Computed values

| Formula | System | Functional | Remark | Result |
|---|---|---|---|---|
| oxygen at a Σ7 (321)[1̄11] symmetrical tilt grain boundary in face-centered cubic iridium | dopant on Ir site, 1.21 dopant atoms/nm² | PBEsol + Landauer transport | the same calculation in r2SCAN missed its lab check on pure metals' clean boundaries; may not be converged | specific resistance added to the clean boundary's 0.036 fΩ m²; specific resistance 0.760 fΩ m²; mean electron reflection probability 60.5 %; Landauer conductance per area 0.7964 ×10¹⁵ S/m² |
| the reaction Mo((CH3)3CN)2(N(CH3)2)2* → Mo((CH3)3CN)2(N(CH3)2)* + N(CH3)2* on Mo(321) precovered with 3.0 N(CH3)2 per nm² | 1.67 nm² cell | harmonic transition-state theory on RPBE//rev-vdW-DF2 | any barrier to entering the layer is left out; may be too fast, as any rise to the separated fragments isn't counted | log10 of the reaction probability per collision from the gas (300 °C, if the layer doesn't block it) -71.1 |